{"formula": "IrCo2Al", "case": "slab model of the (110) surface, ~7 Å thick, outermost Al replaced by Ag", "xc": "HSE06", "magnetic moment per atom [μB per atom]": 1.16}
{"formula": "rhombohedral Co5Cu2", "sg": "No. 166", "case": "(11-20)-oriented surface, d_slab = 4.9 Å", "xc": "LDA", "magnetic moment per atom [μB per atom]": 1.19}
{"formula": "tetragonal Fe5Sb4", "sg": "No. 87", "case": "(110)-oriented surface, d_slab = 6.5 Å", "xc": "r²SCAN", "magnetic moment per atom [μB per atom]": 1.32}
{"formula": "orthorhombic Sr2FeO3", "sg": "No. 71", "xc": "HISS", "magnetic moment per atom [μB per atom]": 0.67}
{"formula": "monoclinic FeMoCo16", "sg": "No. 12", "xc": "BEEF-vdW", "remark": "doubtful", "magnetic moment per atom [μB per atom]": 1.38}
{"formula": "tetragonal NpAsTe", "sg": "No. 129", "case": "(100)-oriented surface, d_slab = 4.1 Å", "xc": "r²SCAN", "magnetic moment per atom [μB per atom]": 1.29}
{"formula": "cubic Co3Ni", "sg": "No. 221", "xc": "rev-vdW-DF2", "magnetic moment per atom [μB per atom]": 1.38}
{"formula": "orthorhombic CrPdAs", "sg": "No. 62", "case": "(001)-oriented surface, d_slab = 15.1 Å", "xc": "HSE06", "magnetic moment per atom [μB per atom]": 1.10}
{"formula": "Ru2Co", "sg": "P-3m1", "case": "(0001) surface, 6.3 Å film", "xc": "MS-B86bl", "magnetic moment per atom [μB per atom]": 0.30}
{"formula": "monoclinic Hf2Zr2VSe10", "sg": "No. 12", "case": "2D sheet, 2L", "xc": "HSE06+D3(BJ)", "magnetic moment per atom [μB per atom]": 0.07}
{"formula": "monoclinic Fe2Ir", "sg": "No. 12", "xc": "HISS", "magnetic moment per atom [μB per atom]": 2.40}
{"formula": "triclinic ZnCdMnNbO6", "sg": "No. 1", "xc": "r²SCAN", "magnetic moment per atom [μB per atom]": 0.40}
{"formula": "tetragonal MnCoNi2", "sg": "No. 139", "case": "(100)-oriented surface, d_slab = 3.5 Å", "xc": "N12", "magnetic moment per atom [μB per atom]": 1.69}
{"formula": "tetragonal Ti4RuFe3", "sg": "No. 123", "case": "(110)-oriented surface, d_slab = 6.3 Å", "xc": "PBEsol", "magnetic moment per atom [μB per atom]": 0.16}
{"formula": "tetragonal Ta5Mn4Fe", "sg": "No. 123", "case": "(110)-oriented surface, d_slab = 4.3 Å", "xc": "HISS", "remark": "doubtful", "magnetic moment per atom [μB per atom]": 0.86}
{"formula": "rhombohedral FePt2Au", "sg": "No. 166", "case": "(11-20)-oriented surface, d_slab = 5.5 Å", "xc": "HSE12s", "magnetic moment per atom [μB per atom]": 1.01}
{"formula": "orthorhombic CoPd5", "sg": "No. 65", "case": "(100)-oriented surface, d_slab = 5.7 Å", "xc": "HSE03", "magnetic moment per atom [μB per atom]": 0.70}
{"formula": "tetragonal GdNbO4", "case": "(001)-oriented surface, d_slab = 5.5 Å", "xc": "r²SCAN", "magnetic moment per atom [μB per atom]": 1.17}
{"formula": "orthorhombic AgCuF3", "sg": "No. 62", "xc": "WC", "magnetic moment per atom [μB per atom]": 0.02}
{"formula": "rhombohedral FePd3", "sg": "No. 166", "case": "(11-20)-oriented surface, d_slab = 8.2 Å", "xc": "r2SCAN+rVV10", "magnetic moment per atom [μB per atom]": 1.05}
{"formula": "MnV2S6", "sg": "C2/m", "case": "sheet, 2 layers", "xc": "r2SCAN+D3(BJ)", "magnetic moment per atom [μB per atom]": 0.54}
{"formula": "trigonal Fe5Co", "sg": "No. 164", "case": "(11-20)-oriented surface, d_slab = 5.9 Å", "xc": "HSE06", "magnetic moment per atom [μB per atom]": 2.73}
{"formula": "rhombohedral PtPdNi2", "sg": "No. 160", "xc": "PBEsol", "magnetic moment per atom [μB per atom]": 0.50}
{"formula": "orthorhombic Zr2CrN3", "sg": "No. 71", "case": "(010)-oriented surface, d_slab = 6.7 Å", "xc": "PBEsol", "magnetic moment per atom [μB per atom]": 0.37}